SevenNet-l3i5 (machine-learned potential) run on AlSr2BaO4F in I4/mcm, tetragonal, -2.4% biaxial strain in the (110) plane, other dimensions held finished: elastic strain energy = 12.73 meV per atom, mean in-plane stress (negative in compression) = -5.881 GPa
HSE06+D3(BJ) run on Sc2Te3 in Fmm2, orthorhombic finished: computed VBM–CBM gap = 1.0 eV
DD-RSH-CAM run on pyrochlore Ta2Ca2O7, -1% uniaxial strain along [110] finished: computed minimum vertical band gap = 4.549 eV
DFT-r2SCAN run on RbTl3I4 in Cmmm finished: computed minimum vertical band gap = 2.782 eV